r²SCAN predicts that an H atom (neighbours Zn at 1.75 Å (which has 4 O), In at 2.23 Å (5 O); nearest O at 2.20 and 2.45 Å) with the most spin in its sphere at interstitial H (charge 0; as H on metal; nearest metals Zn at 1.7 Å, In at 2.2 Å, In at 2.8 Å, In at 3.0 Å and Ga at 3.2 Å) in amorphous In-Ga-Zn oxide (In:Ga:Zn = 10:1:1) (remark: a learned potential made the glass; the structure isn't a minimum in HSE06; this form is never the stable one in HSE06) has a s-orbital spin population in the atom's PAW sphere of 0.204 electrons. HSE06 ΔSCF on r2SCAN geometries gives the nearest metal to an H on metal at an O vacancy holding one H (charge -1; with two electrons trapped on metals) in a-Ga-Zn-O (cation ratio Ga:Zn = 5:1) (remark: not checked against measurements; a learned potential made the glass; most sites are probably less stable than at charge +1) a site-to-site variation (1σ) in the Ga 2p core-level shift across the 4 sites where the atom in question is Ga of 0.24 eV. HSE06 (relaxed in HSE06) predicts that one N atom replacing one O atom in a-InGaZnO4 (in place of an O atom that had two Ga neighbors at 1.85 and 1.86 Å and one Zn neighbor at 2.11 Å) (remark: a learned potential made the glass; not checked against measurements, and a related check on crystals missed; one site in one model; includes a lasting rearrangement of the glass) has an effective correlation energy U of -0.23 eV. r2SCAN+rVV10 gives the reaction O-H* + Ru(cymene)(chd) → O-Ru(chd)(cymene·H)* (Ru(cymene)(chd) = (1,3-cyclohexadiene)(p-cymene)ruthenium) at a full inhibitor layer of bis(dimethylamino)dimethylsilane (bound by SiMe2(NMe2)2 + H* → SiC4H12N* + C2H7N; 2.1 per nm²) on non-crystalline SiO2 with 4.1 surface OH groups per square nanometer (supercell area of 1.45 nm²) (remark: not checked against measurements; one patch of a glass that a learned potential made; the slab has a lower form) a reaction energy before product desorption, relative to the separated reactants of 0.94 eV. r2SCAN+rVV10 predicts that the reaction In* + 3 F* + 3 CH4(g) → In vacancy + In(CH3)3(g) + 3 HF(g) at a top In atom (originally bonded to 6 F) on InF3 surface with (01-12) orientation (cell area 1.17 nm²) (remark: this method missed its lab check on which materials etch) has a total reaction energy per atom removed of 7.82 eV. r2SCAN+rVV10 predicts that the reaction Cl(surface) + 1/2 F2(g) → F(surface) + 1/2 Cl2(g) on Si(111) with one Cl on every top Si atom after Cl→F exchange of 5.2 per nm² (cell area 1.15 nm²) (remark: this method missed its lab check on metals) has a mean energy of reaction for building up this coverage from zero of -2.03 eV. r2SCAN+rVV10 gives an adsorbed Cu monomer on C-modified Ru(0001) (¼ ML C) (remark: not checked against measurements; the added element's arrangement is assumed) an activation energy for adatom hopping along the easiest direction of 0.275 eV. rev-vdW-DF2 on r2SCAN+rVV10 geometries predicts that one NO molecule in Si30C10O55H30 supercell representing OSG (SiCOH) with 1 terminal methyl per 3 Si (lowest-energy site in one cell, centered 2.82 Å from the nearest atom of the pristine glass, shortest contact O–H 2.70 Å) (remark: not checked against measurements; the glass is a bond-switching model; the search can miss sites where the gas takes an electron or reacts) has a dissolution energy (referenced to the free gas, negative if favorable) of -0.27 eV. r²SCAN predicts that Hf incorporated on the Zr sublattice (Hf_Zr) in lead zirconate titanate 50/50 (Pb2ZrTiO6) (#160) (remark: this charge state isn't settled) has a r_min(Hf–O), charge state q = +4 of 1.95 angstrom and an off-center displacement of Hf (charge state +4) of 0.36 angstrom. r2SCAN+rVV10 gives polar orthorhombic (Pca21) ZrO2 ((111) film at +3% biaxial strain) (remark: not checked against measurements) a unit-cell dimension a of 5.344 angstrom, a lattice constant b of 5.125 angstrom and a cell parameter c of 5.130 angstrom. r²SCAN predicts that monoclinic ZrO2 (P21/c) alloyed with Te at 3.12% of the metal sites (zero stress, one Zr31TeO64 special quasirandom structure (SQS)) (remark: not checked against measurements) has a short lattice constant of the pseudocubic cell of 5.164 angstrom, an intermediate-length cell edge in the pseudocubic setting of 5.227 angstrom and a maximum pseudocubic lattice parameter of 5.346 angstrom. r²SCAN gives trisilicon tetranitride (Si3N4) (#176) (structure type: β-Si3N4, uniaxial loading ⊥ (10-10), zero lateral strain) a deformation energy ΔE at 24% strain in tension of 531.8 meV per atom. ωB97M-V/C-PCM//B3LYP-D4 gives the aqueous cleavage of the In-N bond of [In(OH)3-NH2]⁻ (a cluster model of InN in an alkali) by HF2⁻ (3 further explicit waters, etchant at 1 mol/L, a path on which the metal first binds the new group) (remark: this method missed its lab check; continuum solvation is poor at so high a charge; includes the metal's uptake of water; the metal may hold too few waters) a G_rel of the reactant complex (RC) at 25 °C, with the infinitely separated reactants set to zero of -41.4 kJ mol⁻¹, a first transition-state free energy referenced to the reactants at infinite separation (indium–fluorine bond formation, 25 °C) of -19.4 kJ mol⁻¹, a free-energy difference at 25 °C (first intermediate, with the bond intact and a non-water entering group attached to the metal, minus separated reactants) of -57.8 kJ mol⁻¹, a ΔG_TS2 relative to the free reactants (In-F bond forming, T = 25 °C) of -49.8 kJ mol⁻¹, a relative Gibbs energy ΔG of INT2 (bond uncleaved, incoming non-water group bound to the metal, 25 °C, separated reactants as zero) of -71.0 kJ mol⁻¹ and a ΔG(TS3, In–N cleavage) vs. separated reactants at 25 °C of -44.6 kJ mol⁻¹. ωB97M-V/C-PCM//B3LYP-D4 predicts that Si–N bond cleavage by aqueous HF2⁻ in the silicon nitride cluster model Si(NH2)2F-NHSiH3 (no further explicit waters, etchant at 1 mol/L, associative path) (remark: this method missed its lab check; with so few waters the separated reactants lie too high, so the etchant seems too reactive) has a G(product complex) − G(separated reactants) at 25 °C of -48.5 kJ mol⁻¹. ωB97M-V//r2SCAN+rVV10 predicts that hexafluoroacetylacetone (enol) adsorbed on bare monoclinic WO3(001) (molecular adsorption, coverage 0.92 nm⁻²) (remark: not checked against measurements) has an energy of adsorption, negative when adsorption is favorable of -1.00 eV. r2SCAN+rVV10 gives the reaction Sn (second layer) + Si (top layer) → Sn (top layer) + Si (second layer) (direct exchange between the top two layers; the two bonded atoms swap places directly, with no adatom or vacancy to help) on biaxially strained Cl-covered Si(001)-(2×1), ε = −3.0% (surface supercell of 2.22 nm²) (remark: not checked against measurements) a ΔE‡ of 2.43 eV, a ΔE‡_rev of 2.53 eV and an effective energy barrier (largest climb from any state to any later state on the path) of 2.43 eV. transition-state theory on HSE06-D3(BJ)//r2SCAN+rVV10 with a CCSD(T) cluster correction predicts that the etch step (*Ge)3GeCl + H2O(g) + H2O(g) → (*Ge)3Ge(OH) + HCl(g) + H2O(g) (H2O replacing Cl, with a second H2O as the proton's relay) on Ge(111), with one Cl on each top Ge atom (1.25 nm² cell) (remark: r2SCAN+rVV10 missed its lab check on barriers; a lower path may exist; the products lie above the transition state) has a base-10 logarithm of the first-order rate constant in s⁻¹ for reaction of the adsorbed reactant at 25 °C of -5.7, a base-10 logarithm of the first-order rate constant in s⁻¹ for reaction of the adsorbed reactant at 250 °C of 0.5 and a base-10 logarithm of the first-order rate constant in s⁻¹ for reaction of the adsorbed reactant at 600 °C of 3.7. HSE gives Zn incorporated on the Ga sublattice (Zn_Ga) in monoclinic gallium sesquioxide (charge 0, spin 1/2, on the Ga site with 4 O at a mean 1.84 Å, about Cs symmetry, nucleus: Ga with 6 O at 1.88 to 2.10 Å, 4.35 Å from the atom with the most spin, mean of 2 alike) (remark: the sign means little, as η is near 1) a ⁶⁹Ga quadrupolar coupling constant CQ of 16.4 MHz and a nuclear quadrupole coupling asymmetry η of 0.99. r2SCAN+rVV10//rev-vdW-DF2 predicts that the reaction MoO(PhEt)* → Mo(PhEt)* + O* on Mo(110) (PhEt: ethylbenzene) (remark: this method puts whole depositions too far uphill) has a reaction energy at infinite separation of the adsorbed species of -0.17 eV. transition-state theory on r2SCAN+rVV10 (no better than guessing on published processes) gives the initial uptake of MoCl5 after the inhibitor 3-hexyne (100 Pa; a layer with a one-molecule gap in each cell wherever it stays) on bare cobalt(0001) versus amorphous SiO2, OH coverage 4.1 nm⁻² (precursor pressure of 10 Pa) (remark: this method missed its lab check on sticking probabilities; first steps on ideal surfaces, not a film's selectivity; one patch of a glass that a learned potential made; the slab has a lower form; this approach missed its lab check on selectivity; uptake on Co(0001) may be too high; uptake on SiO2 may be too low) an orders of magnitude by which uptake on Co(0001) is faster than on SiO2 at 250 °C of 1.0, an orders of magnitude by which uptake on Co(0001) is faster than on SiO2 at 400 °C of 1.8 and an orders of magnitude by which uptake on Co(0001) is faster than on SiO2 at 550 °C of 2.2. B3LYP-D4/C-PCM predicts that the third intermediate in the aqueous cleavage of the Si-N bond of Si(OSiH3)(NH2)2-NHSiH3 (a cluster model of silicon oxynitride) by H3PO4 (3 further explicit waters, etchant at 1 mol/L, associative path; at this point: adduct) has an internuclear distance of the scissile Si–N bond to the leaving group of 1.759 angstrom. r²SCAN predicts that amorphous indium zinc oxide (5:1 In:Zn) with one O replaced by F (averaged across sites) (remark: a learned potential made the glass; not checked against measurements; some sites trap no further electrons; some of its traps are shallow in r2SCAN, and may ionise in a larger cell) has a (+1/-1) defect level below the bottom of the conduction band of -1.32 eV. r2SCAN+rVV10//rev-vdW-DF2 predicts that the Al-terminated γ-TiAl(110) surface with adsorbed Al(CH3CH(CH2)CH3)I2 (remark: the same calculation in rev-vdW-DF2 missed its lab check on binding energies; some starts fell apart, so it may be short-lived; the slab's lower magnetic state isn't used) has a ΔG_ads (harmonic approximation, 200 °C, 10 Pa) of -0.65 eV, a ΔG_ads (harmonic approximation, 300 °C, 10 Pa) of -0.36 eV and a ΔG_ads (harmonic approximation, 400 °C, 10 Pa) of -0.08 eV. r2SCAN-D4/SMD//B3LYP-D4 with no outer waters and a literature proton hydration energy gives the aqueous equilibrium [Zn(C6H4O2)(H2O)4] ⇌ [Zn(C6H4O2)(OH)(H2O)]⁻ + 2 H2O + H⁺ (ligand, in any protonation state: catecholate) (remark: the same calculation in ωB97M-V/SMD missed its lab check; the method's mean absolute error on like measurements is 4.0 log units) a −log Ka at 25 °C of 8.4.